DFT results

- bixbyite diindium trioxide, carbon-fluorine pair (C_O–F_O), charge 0, spin 1/2, about C1 symmetry, nucleus: In with 5 O at 2.15 to 2.33 Å and 1 C at 2.21 Å, 2.21 Å from the atom with the most spin: PBEsol on HSE06 geometries (remark: this charge is never the stable one; the isotropic part lacks core polarization) A_iso(¹¹⁵In) 1.47 MHz, axial component of the ¹¹⁵In hyperfine tensor, (A∥ − a_iso)/2 14.7 MHz
- InGaZnO4 (P2/m), Hf on In's site next to Li on Zn's site, Ga and Zn ordered in rows, charge +1, spin 1/2, on the In site with 6 O at a mean 2.19 Å, about C1 symmetry, nucleus: In with 6 O at 2.16 to 2.23 Å, 4.63 Å from the atom with the most spin: DD-PBE0 on HSE06 geometries (remark: the isotropic part lacks core polarization) A_iso(¹¹⁵In) -12.2 MHz, axial component of the ¹¹⁵In hyperfine tensor, (A∥ − a_iso)/2 0.47 MHz
- zinc-blende InP (F-43m), Mn on In's site, charge -1, spin 5/2, about Td symmetry, nucleus: In with 4 P at 2.55 to 2.56 Å, 7.22 Å from the atom with the most spin, mean of 12 alike: HSE06 hybrid DFT (remark: the isotropic part lacks core polarization) A_iso(¹¹⁵In) 0.97 MHz, axial component of the ¹¹⁵In hyperfine tensor, (A∥ − a_iso)/2 0.05 MHz